DFT results

1. Rb2NaIn3Br6 (space group C2/m): HSE06 computed band gap 3.23 eV
2. BaPdScSe3 (space group P21/m): r2SCAN+rVV10 unscreened plasma energy of free electrons 1.69 eV, least unscreened plasma energy over polarisations 0.90 eV, lowest plasmon 13.31 eV, sunlight absorbed by an opaque piece 73 %, daylight through a 10 nm film 60 %, width of hyperbolic range 0.33 eV
3. FeAl6Ge2 (space group P-62m): r2SCAN magnetic moment 0.00 μB/atom
4. AgHg6F12 (space group R-3): r2SCAN colour CIELAB (L*) 20, colour CIELAB (a*) -4, colour CIELAB (b*) -11, colour CIELAB (C*) 12
5. LaAsS3 (space group P21/m): r2SCAN shifted to the HSE06 gap refractive index at 589 nm (at 3° from c) 2.78, refractive index at 589 nm (along b) 3.01, refractive index at 589 nm (nearly perpendicular to the bc plane) 3.11
6. Ag5Cu2F12 (space group C2/m): r2SCAN elastic constant (C44) 10.6 GPa, elastic constant (C55) 11.1 GPa, elastic constant (C66) 22.0 GPa, elastic constant (C15) 11.0 GPa, elastic constant (C25) 3.6 GPa, elastic constant (C35) 0.3 GPa
7. SrCa2Y (space group P4/mmm): r2SCAN volume 43.1 Å³/atom
8. Bi4Mn6O19 (space group I23): r2SCAN+U field gradient Vzz (Bi) 5.68 ×10²¹ V/m², field gradient's asymmetry (Bi) 0.00, quadrupole coupling size (Bi) 58.0 MHz, highest NQR line (Bi) 9.66 MHz, field gradient Vzz (Mn) 1.40 ×10²¹ V/m², field gradient's asymmetry (Mn) 0.40
9. Mg5Au (space group Cmmm): r2SCAN states at the Fermi level per eV per atom of its element (Au 5d) 0.033
10. RaSc2(SeO3)4 (space group P-1): r2SCAN mean Bader charge (Ra) 1.75 e, mean Bader charge (Sc) 2.18 e, mean Bader charge (Se) 2.09 e, mean Bader charge (O) -1.20 e
11. HfTaNb4 (space group C2/m): r2SCAN (remark: metallic, and in good metals electrons carry most of the heat) bulk over shear modulus 5.76, longitudinal sound speed 4.26 km/s, transverse sound speed 1.60 km/s, mean sound speed 1.82 km/s, Debye temperature 204 K, minimum lattice thermal conductivity 0.59 W/(m K)
12. C5H6Cl2GaN (space group P-1): r2SCAN+rVV10 nearest neighbours (H–C) 1.08 Å, nearest neighbours (N–C) 1.34 Å, nearest neighbours (H–Ga) 1.53 Å, nearest neighbours (Ga–Cl) 2.20 Å
13. Ag4AuZn2 (space group Pbam): r2SCAN resistivity times mean free path along worst axis 13.5 ×10⁻¹⁶ Ω m²
14. AgPu2O8 (space group C2/m): r2SCAN hole mass (along b) 2.3 m_e, hole mass (along a) 2.7 m_e
15. Ca2MgPd3Ge4 (space group P-4m2): r2SCAN resistivity times mean free path along worst axis 19.5 ×10⁻¹⁶ Ω m²
16. D019 MoRh3 (space group P63/mmc): r2SCAN colour CIELAB (L*) 86, colour CIELAB (a*) 1, colour CIELAB (b*) -3, colour CIELAB (C*) 3
17. Rb3Li2TiF9 (space group P-3m1): r2SCAN energy above hull 22 meV/atom, cohesive energy 4.53 eV/atom, density 3.65 g/cm³
18. NbMoCo6 (space group P-6m2): r2SCAN quadrupole coupling size (Mo) 1.14 MHz, highest NQR line (Mo) 0.342 MHz
19. BaZnGa (space group Cmce): r2SCAN formation energy -0.37 eV/atom
20. K3Na2TiF9 (space group P-3m1): r2SCAN electron density of states mass 32 m_e, effective density of conduction states at 300 K 4.5e+21 per cm³, distance to the next conduction band 0.00 eV, hole mass 7.2 m_e, hole density of states mass 19 m_e, effective density of valence states at 300 K 2e+21 per cm³
21. ScZrCoGe2 (space group C2/m): r2SCAN formation energy -0.76 eV/atom
22. Mg2ZrPd (space group F-43m): r2SCAN interband ε2 (3 eV) 11, interband ε2 (5 eV) 12
23. Lu2CBr2 (space group P-3m1): r2SCAN+rVV10 nearest neighbours (Lu–C) 2.46 Å, nearest neighbours (Lu–Br) 2.83 Å
24. ScZr4N (space group C2/c): r2SCAN interband ε2 (0.5 eV) 55, interband ε2 (0.75 eV) 40, interband ε2 (1 eV) 30, interband ε2 (1.25 eV) 25, interband ε2 (1.5 eV) 24, interband ε2 (2 eV) 22